Calculated properties

Task: estimate the PBEsol on HSE06 geometries result for a pair made of Sc on the Al site and Ti on the Al site (ScAl–TiAl) in w-aluminum nitride (charge 0, spin 1/2, about Cs symmetry, nucleus: Sc with 4 N at 2.03 to 2.09 Å, part of the defect, 3.12 Å from the atom with the most spin) (remark: not checked against measurements).
Answer: nuclear quadrupole coupling constant of ⁴⁵Sc -10.5 MHz